Computed values

We ran SevenNet-0 (machine-learned potential) on the point defect Nb_i^{×} in rhombohedral Ba5 Li1 Nb4 O15 (No. 166) (25-atom cell, from the pure elements) and found that its formation enthalpy is 3.6 eV.
We ran GGA-PBEsol on a neutral Hf-on-Zr antisite (site 2 of 3) in HfZr3 (Pmm2) (32-atom cell, Zr-rich) and found that its formation enthalpy is 0.0 eV.
When the point defect V_Ir^{×} in orthorhombic Au1 In4 Ir1 Sr2 (No. 38) (32-atom cell, from the pure elements) is calculated with PET-OMat-S (machine-learned potential), the formation enthalpy is 0.8 eV.
When the point defect Cd_Mg^{×} in tetragonal ordered CsMg0.5Cd0.5Bi (No. 115) (24-atom cell, from the pure elements) is calculated with GGA-PBEsol, the formation enthalpy is 0.6 eV.
We ran BEEF-vdW on a neutral Ti vacancy in Ti2InGa (P4/mmm) (32-atom cell, from the pure elements) (remark: doubtful: it includes the strain energy of another functional's geometry) and found that its formation enthalpy is 1.4 eV.
We ran PET-OMat-S (machine-learned potential) on the point defect V_Si^{×} in orthorhombic Pd4 Si1 Sr1 (No. 51) (24-atom cell, from the pure elements) and found that its formation enthalpy is 2.2 eV.
We ran SCAN on a neutral Mg vacancy (next to 9 Mg and 3 Ni) in Mg5Ni (P-62m) (36-atom cell, Ni-rich) (remark: doubtful: it includes the strain energy of another functional's geometry) and found that its formation enthalpy is 1.2 eV.
When the point defect Ca_i^{×} in tetragonal Ca2 Ga4 Ni1 Rh3 (No. 115) (30-atom cell, from the pure elements) is calculated with r²SCAN, the formation enthalpy is 3.1 eV.